Computed values

r²SCAN+rVV10//rev-vdW-DF2 run on atomic I adsorbed on Co/Si-terminated CoSi(100) (remark: the same calculation in rev-vdW-DF2 missed its lab check on binding energies; the slab's lower magnetic state isn't used) finished: free energy of adsorption with harmonic vibrational contributions at 200 °C and 10 Pa = -1.80 eV, free energy of adsorption with harmonic vibrational contributions at 300 °C and 10 Pa = -1.60 eV, free energy of adsorption with harmonic vibrational contributions at 400 °C and 10 Pa = -1.40 eV